cubic IrAl (Pm-3m, No. 221), Cl bound to the Ir vacancy by r2SCAN meta-GGA (remark: not checked against measurements; the real crystal is probably full of vacancies, unlike this ideal one; the small cell strains the interstitial, raising its energy) -> log₁₀(N_vac/N_host) for a trapped Cl fraction of 0.5 at T = 100 °C -63.8, log₁₀(N_vac/N_host) for a trapped Cl fraction of 0.5 at T = 400 °C -35.8, log₁₀(N_vac/N_host) for a trapped Cl fraction of 0.5 at T = 800 °C -22.8
(101)-oriented alpha-cristobalite SiO2 with a surface concentration of 4.9 NH2/nm2, reaction N-H* + AlMe3 → N-AlMe2* + CH4 (first ligand exchange), computational cell spanning 1.63 nm^2 by transition-state theory on r2SCAN+rVV10 (remark: this method missed its lab check on barriers; the surface is metastable, as it has a lower form) -> base-10 logarithm of the forward reaction rate constant (s⁻¹) from the adsorbed complex at 100 °C -3.1, base-10 logarithm of the forward reaction rate constant (s⁻¹) from the adsorbed complex at 200 °C 0.1, base-10 logarithm of the forward reaction rate constant (s⁻¹) from the adsorbed complex at 300 °C 2.1, base-10 logarithm of the forward reaction rate constant (s⁻¹) from the adsorbed complex at 400 °C 3.6
ScPdSn (P-62c), r2SCAN structure by HSE06 hybrid DFT -> (ρ₀λ)_a, constant mean free path 80.3 ×10⁻¹⁶ Ω m², (ρ₀λ)_c, constant mean free path 27.2 ×10⁻¹⁶ Ω m², resistivity-mean free path product ρλ in the constant-λ approximation (from the orientationally averaged conductivity) 48.6 ×10⁻¹⁶ Ω m²
clean molybdenum (110) versus OH-terminated amorphous SiO2 (4.1 OH/nm²), initial uptake of dichlorobis(cyclopentadienyl)hafnium with no inhibitor, precursor supplied at 10 Pa by transition-state theory on r2SCAN+rVV10 (no better than guessing on published processes) (remark: this method missed its lab check on sticking probabilities; first steps on ideal surfaces, not a film's selectivity; one patch of a glass that a learned potential made; the limits are for a further step that takes 1 s or no time; the reference surface relaxed to a lower form; the slab has a lower form; this approach missed its lab check on selectivity; uptake on Mo(110) may be too high; uptake on SiO2 may be too low) -> minimum log10 ratio of the uptake rate on Mo(110) to that on SiO2 at 150 °C 0.0, maximum log10 ratio of uptake rates, Mo(110) over SiO2, at 150 °C (upper bound) 2.0